{"formula": "Bi2HgTiO6", "sg": "#146", "case": "(11-20) face", "xc": "band alignment in G0W0 (on r²SCAN's bands)", "G0W0 ionization potential of the most stable surface [eV]": 6.78, "EA (G0W0) [eV]": 3.39}